SmSF(1 0 0) surface [P4/nmm], 7.7 Å thick layer | PBEsol | N(E) within ~0.2 eV of E$_{F}$: 2.429 states/eV per atom | spin polarisation of the electronic states near the Fermi level: 99.86 % | highest spin magnetic moment among all atomic sites: 5.166 μ_B